With a collision-limit estimate on ωB97M(2)//PBE0-D3(BJ), we obtain for the gas-phase reaction TiCl3(OSiMe3) → TiCl3 + OSiMe3 (remark: not checked against measurements) a log10 of an upper bound on the high-pressure rate constant in s⁻¹ (200 °C) of -34.3, a log10 of an upper bound on the high-pressure rate constant in s⁻¹ (300 °C) of -25.1 and a log10 of an upper bound on the high-pressure rate constant in s⁻¹ (400 °C) of -18.6. Calculations on a C atom (in C3H7O; bonded to H, O and 2 C) of reacted acetone (turned into C3H7O (with H from the slab, on Ru)) on (0001) surface of ruthenium with every fcc hollow occupied by one hydrogen atom (coverage = 0.99/nm2) with PBEsol ΔSCF on r²SCAN+rVV10 geometries (remark: other products may be lower) yield a core-level C 1s binding energy (from the Fermi level, calibrated to one measured line) of 286.16 eV. Calculations on the reaction C2H5* → CH3CH* + H* on Ni-terminated δ-Ni2Si(100) (axes b < a < c) with RPBE//rev-vdW-DF2 yield an activation barrier from the adsorbed reactant of 0.71 eV. With harmonic transition-state theory on optB88-vdW//rev-vdW-DF2, we obtain for the decomposition of surface-bound MoOCl4 to surface-bound MoCl4 and O on Mo(110) with 8.0 coadsorbed Cl atoms per nm² (supercell area of 1.12 nm²) (remark: the same calculation in rev-vdW-DF2 missed its lab check on clean surfaces' barriers; the layer rearranges into a higher form than its reference, and a lower one may exist; any barrier to entering the layer is left out; may be too fast, as any rise to the separated fragments isn't counted) a log10 of the reaction probability per collision from the gas (300 °C, if the layer doesn't block it) of 0.0. With LAK on r²SCAN geometries, we obtain for a Ga atom (bonded to 6 O; 3.31 Å from the defect) at interstitial H (charge -1; as H on metal; nearest metals Ga at 1.6 Å, In at 2.5 Å, In at 2.7 Å, Ga at 3.2 Å and Ga at 3.3 Å) in a-InGaZnO (In:Ga:Zn = 3:2:1) (remark: such values missed their lab check; a learned potential made the glass; usually not the lowest form at this charge; includes a lasting rearrangement of the glass) a quadrupole coupling C_Q of ⁷¹Ga of 9.8 MHz. Calculations on one Co adatom at the triangular-microfaceted B step of the Al(111) surface with r²SCAN+rVV10 (remark: the adatom is metastable, as it's lower once it enters or rearranges the surface) yield an energy at the step's foot relative to the terrace of -1.189 eV. With HSE06 ΔSCF on r²SCAN+rVV10 geometries, we obtain for a surface O atom (bonded to Si, and to In of the adsorbate; 0.8 Å below the adsorbate-free surface's top heavy atom) beside reacted InMe3 (split into C2H6In (on O) and CH3 (on Si)) on dried non-crystalline SiO2 with strained, surface-exposed Si and free OH at an areal density of 1.4 nm⁻² (coverage = 0.69/nm2) (remark: its lab check passed, but had no case like this; one small patch, and a learned potential made the glass; the surface is metastable, as it has a lower form; other products may be lower) a core-level O 1s binding energy (from the vacuum level of the adsorbate-free surface, calibrated to one measured line) of 536.00 eV and a core-level O 1s binding-energy shift (relative to the substrate's own line) of -2.15 eV. With r²SCAN+rVV10, we obtain for Ca adatom on free-standing DV-graphene (remark: not checked against measurements) a barrier to pass through the sheet from where it lands of 3.12 eV. With optB88-vdW//rev-vdW-DF2, we obtain for the reaction SiI3* → SiI2* + I* on Si-terminated IrSi(011) (axes b < a < c) (remark: the same calculation in rev-vdW-DF2 missed its lab check; the saddle has no imaginary mode on a rigid slab; the top lies below the separated reactants or products) an activation barrier from the adsorbed reactant of -0.01 eV. With LAK on r²SCAN geometries, we obtain for an O atom (neighbours In at 2.13 Å (which has 6 O), In at 2.16 Å (5 O), In at 2.16 Å (6 O), In at 2.23 Å (5 O); 2.61 Å from the defect) at interstitial H (charge -1; as H on metal; nearest metals In at 1.8 Å, In at 2.1 Å, In at 2.8 Å, In at 2.8 Å and In at 2.8 Å) in a-InGaZnO (In:Ga:Zn = 10:1:1) (remark: such values missed their lab check; a learned potential made the glass; usually not the lowest form at this charge) a quadrupole coupling C_Q of ¹⁷O of -1.33 MHz and a field-gradient asymmetry η of 0.46. Calculations on rutile-type TiO2 with 1 Mg and 2 Ta substituted on the Ti sublattice per 8-formula-unit cell (most stable configuration found, fully relaxed cell, orthorhombic Imm2, parent rutile axes with a ≤ b) with r²SCAN+rVV10 (remark: this method missed its lab check; functionals disagree on how polar it is; the cell is polar, so this may be a frozen ferroelectric's response; undoped rutile TiO2 comes out much too soft) yield a soft-mode frequency along a of 79 cm-1, a soft-mode frequency along b of 79 cm-1, a soft-mode frequency along c of 83 cm-1, a soft-mode share of the ionic permittivity along a of 0.39, a soft-mode share of the ionic permittivity along b of 0.39 and a soft-mode share of the ionic permittivity along c of 0.11. Calculations on HfNI2 adsorbed on Hf/N-terminated HfN(100) with rev-vdW-DF2 (remark: the program warned about an electronic state) yield a net Bader charge on the adsorbate of -0.87 e, a work function change on adsorption (one adsorbate per 1.03 nm²) of 0.87 eV and a highest harmonic wavenumber of the adsorbate of 763 cm-1. With DFT-HSE06, we obtain for a Ge atom (bonded to 3 O at 1.72 to 1.95 Å and 1 Ge at 2.44 Å; 0.0 Å from the defect's centre; 0.2 Å into the amorphous GeO2 from the interface) at a Ge dangling bond (backed by two O and one Ge) (charge +1; 0.2 Å into the amorphous GeO2 from the interface) in a stack of GeO2 film on the Ge(001) substrate in model 2 (remark: one small model of the interface) an intrinsic-atomic-orbital (IAO) charge of Ge (ground state) of 1.19 e. With DFT-HSE06, we obtain for Al on Si's site next to Sn on Si's site in diamond cubic Si [Fd-3m] (in its lowest form at each charge) (remark: the pair may not be bound) a relaxation volume (charge -1, Fermi level at the valence band top) of 16.5 Å³, a relaxation volume (charge -1, Fermi level at the conduction band bottom) of 19.3 Å³, a slope of the formation energy with tensile biaxial strain in the (001) plane (charge -1, Fermi level at the valence band top) of -127 meV/%, a slope of the formation energy with tensile strain under uniaxial stress along [110] (charge -1, Fermi level at the valence band top, minimum over orientations) of -62 meV/% and a slope of the formation energy with tensile strain under uniaxial stress along [110] (charge -1, Fermi level at the valence band top, maximum over orientations) of -57 meV/%. With transition-state theory on rev-vdW-DF2//r²SCAN+rVV10, we obtain for the reaction [C5H7O2]* + Ru(chd)(CO)3 → [C5H7O2]Ru(chd)(CO)2* + CO (Ru(chd)(CO)3 = tricarbonyl(1,3-cyclohexadiene)ruthenium) at a full inhibitor layer of acetylacetone (enol) (bound by Hacac → C5H7O2* + ½ H2; 3.4 per nm²), less one molecule per cell, on clean TiN (100) facet (surface cell area 1.78 nm², p = 10 Pa) (remark: not checked against measurements; from a constrained structure, not a true saddle; its electronic state is in doubt; the final products' energy is unknown; with estimated vibrations) a log10 of the net rate per site in s⁻¹, ignoring competing reactions (150 °C) of -28.3, a log10 of the net rate per site in s⁻¹, ignoring competing reactions (250 °C) of -23.2 and a log10 of the net rate per site in s⁻¹, ignoring competing reactions (350 °C) of -19.8. Calculations on the N self-interstitial (N_i) in alpha-GaN (charge +1, spin 1, about Cs symmetry, nucleus: Ga with 4 N at 1.90 to 1.96 Å, 1.96 Å from the atom with the most spin, mean of 3 alike) with r²SCAN on HSE06 geometries yield a quadrupole coupling eQVzz/h of ⁶⁹Ga of 45.0 MHz and a net spin on the atom (in its Voronoi cell) of 0.033 electrons. Calculations on the reaction O-H* + Hf(MeCp)2Me(OMe) → O-Hf(MeCp)2(OMe)* + CH4 (Hf(MeCp)2Me(OMe) = methoxo(methyl)bis(methylcyclopentadienyl)hafnium) at a full inhibitor layer of acetylacetone (enol) (bound by Hacac + OH* → C5H7O2* + H2O; 3.3 per nm²) on a-HfO2 (6.7 OH/nm²) (surface cell area 1.19 nm²) with r²SCAN+rVV10 (remark: a spectator ligand has slipped on or left its metal; a surface atom is drawn up, over an unknown barrier; an unconfirmed saddle; one patch of a glass that a learned potential made) yield a reacting H-C distance at the transition state of 1.46 Å, a reacting Hf-O distance at the transition state of 2.11 Å, a reacting O-H distance at the transition state of 1.19 Å and a reacting Hf-C distance at the transition state of 2.48 Å. Calculations on an O atom (bonded to 1 In, 1 Ga and 2 Zn; 2.85 Å from the defect) at interstitial H (charge +1; as a hydroxyl; nearest metals Zn at 2.2 Å, In at 2.6 Å, Ga at 2.7 Å, In at 2.8 Å and Ga at 2.9 Å) in amorphous-phase InGaZnO4 with HSE06 on r²SCAN geometries (remark: such values missed their lab check; a learned potential made the glass) yield a quadrupole coupling C_Q of ¹⁷O of 1.31 MHz. Calculations on SiH2I2 adsorbed on the clean Cu(111) surface (molecular adsorbate, areal density 1.14 nm⁻²) with r²SCAN+rVV10 (remark: partly dissociated, with a bond stretched by over 18%; at best metastable, as a reacted form is lower in r2SCAN+rVV10) yield a shortest bond from adsorbate I to surface Cu of 2.64 Å, a shortest bond from adsorbate Si to surface Cu of 2.37 Å, a largest change in I-Si bond length on adsorption of 0.538 Å and a largest change in Si-H bond length on adsorption of 0.011 Å. With r²SCAN-D4/SMD//B3LYP-D4, we obtain for the aqueous reaction Si(OH)2(OSiH3)(CH=CH2) + HF → SiF(OH)2(CH=CH2) + SiH3(OH) (undissociated molecules at 1 mol/L in pure water, no explicit solvent) (remark: checked against only a few measurements; the continuum hydrates HF too weakly) a Gibbs energy of reaction at 25 °C of -34.4 kJ/mol. With DFT (LDA), we obtain for wz-AlN:Sr,Zr with 25% Sr and 25% Zr as percentages of all cation sites (no applied stress, one SQS realization with cell contents Al24Sr12Zr12N48) (remark: the same calculation in r2SCAN+rVV10 missed its lab check) an electromechanical coupling kt² of 16.7 %. With scalar-relativistic r²SCAN, we obtain for a single gas-phase pair of neutral Pd and W atoms (most stable electronic state found, plus sign indicates excess positive charge on the W side) a dipole moment (0.4 Å apart) of 0.39 D, a dipole moment (0.45 Å apart) of 0.66 D, a dipole moment (0.5 Å apart) of 1.03 D, a dipole moment (0.6 Å apart) of 0.31 D, a dipole moment (0.7 Å apart) of -0.45 D and a dipole moment (0.8 Å apart) of 2.15 D. Calculations on C at the coincidence interface of Ru(0001) with two sheets of graphene (one solute atom per 0.82 nm², matched at 13:16 surface cells, rotated by 13.9°, graphene strained by -1% and -1%) with rev-vdW-DF2 (remark: the same calculation in r2SCAN missed its lab check; an idealized interface, with no sites tried inside the graphene) yield a Rice-Wang change in the work of separation per solute atom (negative if embrittling) (solute on the graphene fracture surface) of 4.99 eV. With DFT-HSE06, we obtain for a defect pair of a F-for-O substitution and an O-on-N antisite (F_O–O_N) in sinoite (N2OSi2) (energetically preferred configuration in each charge state) (remark: the pair may not be bound; not checked against measurements) a lowest principal value of the elastic dipole (positive if it expands the crystal) (charge +2, Fermi level at the valence band top) of -9.4 eV, a middle principal value of the elastic dipole (positive if it expands the crystal) (charge +2, Fermi level at the valence band top) of -4.6 eV and a highest principal value of the elastic dipole (positive if it expands the crystal) (charge +2, Fermi level at the valence band top) of -1.1 eV. Calculations on the Ta-terminated rock-salt TaN(111) / Al-terminated θ-CuAl2(110) junction (from bottom to top, interface supercell of 7:3 surface cells, strain no more than 1.6%, close-packed rows 17° off those of the crystal before) with LAK + Landauer transport (remark: the same calculation in r2SCAN missed its lab check on sharp joins of pure metals; an idealized interface; may not be converged; a lower structure may exist) yield a specific resistance of 2.63 fΩ m², a mean electron reflection probability (incident from the lower TaN) of 82.8 %, a mean electron reflection probability (incident from the upper CuAl2) of 67.5 % and a Landauer conductance per area of 0.2857 ×10¹⁵ S/m². With B2GP-PLYP-D3(BJ)//ωB97X-D3(BJ), we obtain for gaseous RuHF2⁺ (triplet, cation of: difluorohydridoruthenium) (remark: the singlet is spin-contaminated, so the true gap is probably about twice this) an electronic energy of the singlet relative to the triplet of 0.35 eV. Calculations on S in place of one Ti atom 4.2 Å below the Al-terminated γ-TiAl(110) surface (indices of the four-atom cell) with RPBE on rescaled rev-vdW-DF2 geometries (remark: the same calculation in rev-vdW-DF2 missed its lab check on pure metals) yield a substitution energy (S taken from gaseous H2S minus H2, Ti returned to solid Ti) of 0.68 eV. With scalar-relativistic r²SCAN, we obtain for a single gas-phase pair of neutral S and Ar atoms (most stable electronic state found, plus sign indicates excess positive charge on the Ar side) a dipole moment (2.8 Å apart) of 0.60 D, a dipole moment (3 Å apart) of 0.39 D and a dipole moment (3.25 Å apart) of 0.23 D. Calculations on the Fe interstitial (Fe_i) in beta-N4Si3 (charge +1, spin 3/2, about S6 symmetry, nucleus: N with 3 Si at 1.75 to 1.76 Å, 2.44 Å from the atom with the most spin, mean of 6 alike) with DFT-HSE06 yield an isotropic ¹⁴N hyperfine coupling a of 2.40 MHz, an axial ¹⁴N hyperfine coupling b (A∥ = a + 2b) of 0.62 MHz, a quadrupole coupling eQVzz/h of ¹⁴N of -1.58 MHz, a field-gradient asymmetry η of 0.16, a net spin on the atom (in its Voronoi cell) of 0.016 electrons and a net s spin on the atom (in its PAW sphere) of 0.002 electrons. With HSE06 on r²SCAN+rVV10 geometries, we obtain for polar orthorhombic Hf0.5Zr0.5O2 (space group Pca2_1) with 12.5% of the cations replaced by La and 12.5% by Ta (unstressed, a single quasi-random Hf12Zr12La4Ta4O64 supercell, uniform P reversal in which polar and spacer layers trade places) (remark: not checked against measurements; the polar phase is strongly distorted; the saddle didn't fully converge; the band's highest image may be no saddle) a switching barrier of 14.4 meV per formula unit. With harmonic transition-state theory on rev-vdW-DF2, we obtain for the reaction cyclo[C(CCH)CCHCHCH]* → cyclo[C(C)CCHCHCH]* + CH* on Al/Ni-terminated NiAl(110) (remark: this method missed its lab check on barriers) a log10 of the forward rate constant in s⁻¹ (200 °C) of -2.6, a log10 of the forward rate constant in s⁻¹ (300 °C) of 0.1, a log10 of the forward rate constant in s⁻¹ (400 °C) of 2.0 and a log10 of the backward rate constant in s⁻¹ (300 °C, per site at unit coverages) of 5.5. With r²SCAN+rVV10 on rescaled rev-vdW-DF2 geometries, we obtain for Mo in place of one Ni atom 0.7 Å below the Si-terminated NiSi2(111) surface (remark: the same calculation in rev-vdW-DF2 missed its lab check on pure metals) a substitution energy (Mo taken from solid Mo, Ni returned to ferromagnetic solid Ni) of 1.71 eV and a segregation energy (from the like site 3.8 Å deep, negative if this site is favored) of -0.57 eV.